Relaxed structures from a DFT study of interstitial H near the interface of amorphous La2O3 on amorphous SiO2

They can include metastable forms and reference structures, such as a clean host or a free molecule. Learned potentials proposed many of the starting structures, and made any amorphous part.

A periodic cell (HLa72O248Si70, charge -1), relaxed in HSE06:
391
Lattice="11 11 0 -11 11 0 0 0 26.0342" pbc="T T T"
La -6.072 10.448 0.04
La 4.906 10.484 0.014
Si 1.335 3.9 0.225
O -5.277 8.107 0.231
O 5.723 8.157 0.169
Si 1.309 14.885 0.237
O 0.954 8.209 0.288
O 0.891 19.191 0.286
La -9.684 11.799 0.424
O 7.37 10.906 0.489
La 1.302 11.813 0.499
O -3.616 10.852 0.565
La -2.35 3.031 0.754
O -1.062 11.424 0.837
O 9.927 11.462 0.767
La -2.438 14.045 0.82
O 2.759 3.481 0.949
La -0.785 6.563 0.874
La -0.818 17.556 0.908
O -7.973 10.386 0.998
O 3.031 10.428 1.039
O 2.731 14.441 0.957
O 0.109 3.245 1.064
O 0.084 14.247 1.089
La 2.681 6.95 1.421
O 6.055 14.335 1.446
O -4.859 14.408 1.428
La 2.665 17.953 1.383
O -2.243 5.028 2.106
O -2.248 16.04 2.187
La 7.238 9.132 2.434
O -5.636 10.572 2.4
O 5.393 10.681 2.362
La -3.759 9.064 2.518
O 0.666 6.051 2.608
O -1.523 8.336 2.553
O 0.666 17.056 2.604
O -1.525 19.334 2.582
La -4.522 5.477 2.69
O -9.765 11.668 2.767
O 4.191 5.967 2.916
O 1.269 11.669 2.89
O -2.428 13.125 2.92
O 8.63 13.156 2.861
O 4.167 16.984 2.886
La -4.443 16.472 3.003
La -0.947 11.076 3.318
La 10.071 11.082 3.263
La 3.326 3.838 3.411
O 2.507 8.265 3.404
La -7.848 10.5 3.351
La 3.227 10.537 3.384
La 3.342 14.854 3.405
O 2.506 19.212 3.387
La -4.665 12.589 3.498
La 6.4 12.668 3.47
La -0.711 3.959 3.789
La -0.682 14.976 3.796
O 6.306 7.728 3.956
O -4.543 7.54 4.077
O -5.332 14.8 4.082
O 5.922 14.992 4.149
O -7.292 12.72 4.184
La 0.17 7.591 4.26
O -3.152 10.373 4.345
O 7.885 10.413 4.297
O 3.871 12.825 4.282
La 0.234 18.616 4.255
O 1.442 3.684 4.719
O 1.471 14.665 4.673
O -0.589 1.791 4.931
La -6.968 7.28 4.986
La 3.974 7.282 4.993
O -0.592 12.808 4.962
O 0.192 20.886 5.034
O -0.007 9.786 5.097
O -0.832 5.573 5.514
La -9.383 12.511 5.534
H -3.701 16.546 5.535
O -0.621 16.589 5.509
La 1.6 12.532 5.578
O 3.718 16.106 5.643
O 3.747 5.097 5.733
O -4.333 12.835 5.726
O 6.722 12.866 5.725
La 7.417 8.52 6.003
O -7.87 10.397 5.954
O 3.005 10.472 5.97
O 1.759 7.346 6.133
La -3.508 8.59 6.124
O 1.833 18.394 6.156
La 8.706 12.007 6.333
La -2.313 12.064 6.355
La 5.362 14.568 6.359
La -5.436 14.747 6.378
La 1.58 5.06 6.745
La 1.554 16.104 6.702
O -5.648 8.168 6.928
O 5.306 8.178 6.857
La 1.294 9.443 7.093
La 1.324 20.479 7.084
O 7.456 10.334 7.504
O 1.71 2.653 7.59
O -3.516 10.385 7.582
O 1.713 13.722 7.594
O -2.066 2.994 7.689
La -6.133 10.478 7.739
O -2.158 14.032 7.667
La -2.075 16.526 7.651
O -2.084 18.852 7.66
La -2.023 5.517 7.755
O -2.069 7.876 7.791
La 4.907 10.395 7.81
O 10.567 11.168 7.913
O -0.368 11.257 7.899
O -4.583 4.925 7.976
O -5.86 12.989 8.309
O 5.098 12.961 8.328
O -4.615 15.97 8.253
O 0.017 16.14 8.53
O 0.046 5.141 8.584
O 2.884 9.706 8.71
O -8.205 10.112 8.704
O 3.034 16.324 8.841
O 3.01 5.261 8.883
La -0.241 2.468 9.033
La -6.084 6.733 9.026
La 4.928 6.755 9.089
La 9.207 9.725 9.127
La -0.272 13.615 9.057
La -1.691 9.871 9.191
La -3.839 13.908 9.325
La 7.176 13.871 9.256
La -7.719 13.809 9.367
La 3.244 13.876 9.371
O 5.465 9.046 9.708
O -5.84 9.103 9.793
O -2.519 4.632 10.115
O -2.01 12.357 10.13
O 8.941 12.36 10.102
O -2.406 15.572 10.175
La 1.299 5.83 10.433
La 1.181 16.985 10.383
O 0.069 19.494 10.476
O 0.211 8.879 10.578
O 1.218 3.528 10.676
O 1.186 14.628 10.682
O 2.539 12.154 10.848
La 2.587 9.741 10.914
La -8.123 9.77 10.89
O -8.302 12.153 10.961
O -4.893 6.566 11.121
O 3.22 7.236 11.12
O 3.179 18.225 11.103
O 6.123 6.575 11.199
O -2.532 9.816 11.432
O 8.479 9.8 11.412
O -6.807 14.765 11.531
O 4.169 14.751 11.517
O -4.446 13.356 11.607
O 6.538 13.357 11.558
La -4.629 8.834 11.69
La 6.355 8.861 11.732
La -2.972 5.337 12.113
La -2.933 16.346 12.129
La 8.56 12.127 12.248
La -2.423 12.149 12.282
O -6.148 10.496 12.447
O 4.718 10.461 12.428
Si -5.591 14.144 12.424
Si 5.394 14.123 12.396
La 1.996 13.561 12.523
La 2.039 2.536 12.565
O -0.346 6.259 12.613
O -0.336 17.215 12.629
La -0.712 19.717 12.597
La -0.734 8.76 12.664
La 4.249 17.057 12.738
La 4.299 6.08 12.78
O 0.05 1.442 13.026
O 1.925 5.035 13.125
O -9.449 9.679 13.062
O 0.062 12.448 13.105
O -2.155 3.355 13.242
O 1.494 9.678 13.168
O -4.981 15.413 13.2
O 5.996 15.399 13.172
O 1.945 16.009 13.186
O -2.148 14.353 13.284
O -2.838 7.613 13.358
O 4.602 13.026 13.358
O -6.378 13.056 13.4
O -2.808 18.618 13.388
Si 4.691 11.422 13.693
Si -6.255 11.452 13.714
Si 0.569 5.614 13.785
Si 0.577 16.591 13.813
O -5.338 7.677 13.874
O 5.688 7.681 13.941
O 9.535 10.67 14.008
O -1.468 10.677 14.06
Si -0.374 0.763 14.442
Si -8.944 10.17 14.497
O -7.664 11.181 14.477
O 3.31 11.196 14.523
Si -0.379 11.769 14.515
Si -3.896 7.728 14.588
Si 7.144 7.736 14.624
Si 2.035 10.182 14.583
O -4.902 11.31 14.633
O 6.069 11.25 14.575
Si -1.526 3.48 14.709
O -0.241 4.494 14.654
O -0.233 15.481 14.696
Si -1.526 14.481 14.753
O 0.971 6.814 14.87
O 0.964 17.812 14.875
O -10.111 11.065 15.223
O -1.026 2.034 15.283
O -8.465 8.86 15.344
O 0.87 11.069 15.319
O -1.05 13.033 15.346
O 3.519 6.303 15.416
O 2.533 8.866 15.409
O -3.697 9.11 15.434
O 3.523 17.304 15.406
O 7.345 9.126 15.461
O -2.693 4.08 15.692
O -3.587 6.554 15.669
Si 2.231 7.323 15.735
O -2.69 15.089 15.728
O -3.548 17.572 15.719
Si 2.236 18.328 15.715
Si -4.306 10.51 15.917
Si 6.697 10.523 15.891
O -5.333 15.749 16.196
O 5.655 15.727 16.187
Si -3.747 5.114 16.351
Si -3.737 16.129 16.384
Si 4.248 5.389 16.602
O 7.806 11.467 16.609
Si 4.238 16.375 16.588
O -3.184 11.388 16.692
O -5.548 10.29 16.932
O 5.482 10.309 16.94
O 3.145 4.264 16.986
O 3.131 15.249 16.962
O 2.075 7.27 17.349
O 2.079 18.296 17.329
O 0.942 2.918 17.757
O 4.485 6.401 17.841
O 0.952 13.861 17.752
O 4.469 17.38 17.836
O -3.39 5.177 17.945
Si -2.731 12.149 18.037
Si 8.27 12.182 17.976
O -3.397 16.163 17.983
O -1.126 1.364 18.116
Si 2.37 3.525 18.198
O -1.125 12.319 18.169
O -3.437 13.597 18.183
O 7.551 13.617 18.173
Si 2.368 14.506 18.18
Si 3.331 7.415 18.38
Si 3.324 18.405 18.373
O -7.102 8.889 18.48
O 3.898 8.903 18.46
Si -5.845 9.881 18.456
Si 5.166 9.885 18.456
O -7.653 13.333 18.663
O 3.366 13.34 18.668
Si -0.269 2.569 18.78
Si -0.259 13.542 18.785
Si -2.884 3.963 18.887
O -1.246 14.823 18.932
Si -2.866 14.94 18.898
O -1.266 3.84 18.958
O 6.481 9.145 19.094
O -4.513 9.154 19.07
O -6.237 11.195 19.316
O 4.772 11.197 19.321
O 7.812 11.336 19.256
O -3.204 11.355 19.349
O 1.971 4.545 19.399
O 1.948 15.537 19.364
O 2.879 6.946 19.828
Si -7.286 12.292 19.84
Si 3.72 12.291 19.841
O 2.854 17.933 19.816
Si -3.431 9.921 20.009
Si 7.596 9.935 19.978
O 0.344 2.184 20.236
O -1.976 9.238 20.226
O 9.049 9.25 20.203
O 0.351 13.187 20.251
O -3.452 4.107 20.393
O -8.614 11.543 20.372
O 2.389 11.542 20.365
O -3.395 15.061 20.418
Si 2.512 5.551 20.536
Si 2.479 16.535 20.512
O -6.64 13.18 21.032
O 4.358 13.171 21.045
O 3.843 4.842 21.1
O 3.802 15.823 21.089
O 0.299 8.233 21.179
O -0.005 10.831 21.228
Si -9.945 12.047 21.159
Si 1.056 12.034 21.156
O 0.338 19.256 21.165
O -0.01 21.847 21.249
Si -0.778 9.425 21.326
Si -0.763 20.428 21.317
O -4.194 10.128 21.404
O 6.874 10.225 21.381
O 1.479 5.968 21.719
O 1.439 16.947 21.689
Si -6.636 14.547 21.89
Si 4.336 14.544 21.892
Si -3.608 3.858 21.975
Si -3.571 14.815 21.998
Si 1.322 7.522 22.219
O 2.832 8.152 22.175
Si 1.319 18.497 22.212
O 2.851 19.079 22.212
O 7.976 13.409 22.436
O -5.147 14.853 22.383
O 5.821 14.879 22.388
O -3.004 13.362 22.472
O 1.56 1.629 22.585
O 1.552 12.598 22.593
O -1.495 20.333 22.735
O -2.909 5.045 22.797
O -1.499 9.378 22.755
Si 6.281 10.156 22.843
O -2.879 16.001 22.827
Si -4.727 10.093 22.891
O 4.724 9.757 22.969
O -6.28 9.693 23.08
O -7.555 14.385 23.213
O 3.415 14.374 23.216
Si -7.15 8.36 23.432
Si 3.853 8.442 23.373
O 6.343 11.606 23.548
O -4.636 11.551 23.573
O 4.894 7.274 23.733
O 0.823 7.803 23.723
O 7.118 9.09 23.713
O 0.795 18.75 23.711
O -6.098 7.199 23.79
O -3.868 9.037 23.752
Si 7.538 12.692 23.836
Si -8.579 13.247 23.831
Si 2.393 13.229 23.841
Si 8.678 8.713 23.943
Si -3.458 12.652 23.873
Si -2.292 8.71 23.963
O -2.066 7.136 24.07
O -2.142 18.137 24.088
Si -2.741 5.668 24.281
Si -2.796 16.662 24.303
O 8.789 11.88 24.485
O -2.215 11.858 24.559
O 3.037 8.755 24.743
O -10.058 10.315 24.687
O 0.931 10.366 24.737
O 1.354 2.995 24.82
O -7.995 8.632 24.792
O -7.643 12.367 24.802
O 3.356 12.376 24.814
O 1.327 13.971 24.833
Si 1.342 8.857 24.915
O -4.041 13.713 24.897
O 6.979 13.747 24.882
Si 1.311 19.803 24.906
O -4.19 5.918 25.006
O -4.285 16.892 24.951
Si 5.44 6.89 25.244
O -1.815 4.887 25.29
Si -5.514 6.842 25.291
O -1.845 9.328 25.38
O 9.135 9.348 25.351
O -1.896 15.914 25.36
La 4.842 14.536 25.666
La -6.12 14.629 25.699
Si 8.809 10.887 25.817
O 4.375 5.899 25.923
Si -2.181 10.856 25.883
O 1.241 5.464 26.013
O 1.24 16.447 26.012
O 4.471 16.812 25.997
